Crystal, Space group, Case, Method, Remark, Result
gaseous MoO2Br, -, name: bromodioxomolybdenum, CCSD(T)//ωB97X-D3(BJ), not checked against measurements; a ground state's spin is unsure, adiabatic electron affinity 2.49 eV; anion vertical detachment energy 2.72 eV
adsorbed Rh monomer on ML 1T-HfS2, -, reactive adsorption included, rev-vdW-DF2, "the same calculation in r2SCAN+rVV10 missed its lab check; it reacts with the surface, and a lower structure may well be missing", binding energy against the free atom (positive if bound) 4.66 eV
β-Si3N4(0001) slab terminated by 6.0 NH2 and 6.0 NH per square nanometer of surface, -, "O atom (bonded to C and Ti; accepting an H bond from N; one of 4 alike) of intact adsorbed Ti(OiPr)4, at a coverage of 0.67/nm²", PBEsol ΔSCF on r2SCAN+rVV10 geometries, not checked against measurements, core-level O 1s binding-energy shift (relative to O bonded to C and Ti in gaseous Ti(OiPr)4) -1.69 eV
"scission of a ring bond in cyclo[CH(O)CHCHCHCH]*, yielding CHCHCHCHCHO*, on Ru(0001)", -, -, RPBE//rev-vdW-DF2, -, activation barrier from the adsorbed reactant 0.77 eV
low-density a-InGaZnO4 (ρ = 4.75 g/cm³), -, "Ga atom (bonded to 4 O at 1.82 to 1.86 Å), quenched structure 8, no defects", r²SCAN, such values missed their lab check; a learned potential made the glass, quadrupole coupling C_Q of ⁷¹Ga -8.5 MHz; field-gradient asymmetry η 0.76
adsorbed CHCHCH on the Ni-terminated (100) surface of δ-Ni2Si (axis convention b < a < c), -, -, rev-vdW-DF2, -, shortest bond from adsorbate C to surface Si 1.87 Å; shortest bond from adsorbate C to surface Ni 1.94 Å; C-H bond length within the adsorbate 1.10 Å; longest C-C bond length within the adsorbate 1.43 Å
"Cu_Mo in MoSi2(10-11) (hexagonal, Si termination, site depth 1.7 Å)", -, -, rev-vdW-DF2, -, height of Cu above the clean surface's top atoms -1.89 Å; displacement of Cu from the lattice site 0.23 Å; distance from Cu to the nearest Si 2.48 Å; distance from Cu to the nearest Mo 3.01 Å; Bader charge of Cu -0.06 e; largest displacement of a host atom 0.30 Å
second intermediate in the aqueous cleavage of the Si-N bond of Si(NH2)2F-NHSiH3 (a cluster model of silicon nitride) by acetic acid, -, "3 further explicit waters, etchant at 1 mol/L, associative path; at this point: adduct", ωB97M-V/SMD//B3LYP-D4, -, Si-N Wiberg bond order (bond to the leaving group) 0.77; intrinsic atomic orbital charge on the central Si 1.80 e; intrinsic atomic orbital charge on the leaving N -1.18 e; Si-O Wiberg bond order (new bond) 0.66
self-trapped holes (a peroxide at charge +2) in amorphous In-Zn oxide (In:Zn = 1:5), -, "on atoms within a few Å of an O site at the top of the valence band, originally bonded to Zn at 1.88 Å, Zn at 2.01 Å, Zn at 2.06 Å, Zn at 2.09 Å, Fermi level at the conduction band minimum, against the perfect film", HSE, "a learned potential made the glass; not checked against measurements, and a related check on crystals missed; a single hole may be bound too weakly; one site in one model", formation energy (charge +1) 1.51 eV
N2_i molecule in a-In-Ga-Zn-O at an In:Ga:Zn atomic ratio of 2:3:1, -, "Fermi level at the CBM, referenced to gas-phase N2", HSE, a learned potential made the glass; not checked against measurements; without dispersion, standard deviation over sites beside voids of the formation energy (charge 0) 0.50 eV
"lithium- and phosphorus-codoped wurtzite GaN, with 4.17% and 4.17% of cation sites occupied, respectively", -, "σ = 0, monodomain, single SQS configuration, Ga44Li2P2N48", DFT-LDA, not checked against measurements, "piezoelectric constant e33 0.80 C/m²; piezoelectric constant e31 -0.46 C/m²; piezoelectric constant e15 -0.31 C/m²; piezoelectric constant e31,f of a clamped film -0.66 C/m²"
monoclinic HfO2, P21/c, "Sn on Hf's site next to interstitial N, charge 0, at a 3-fold site of O, C1 symmetry", r²SCAN, -, bond length N-O (at the defect) 1.332 Å; net spin moment 1 μB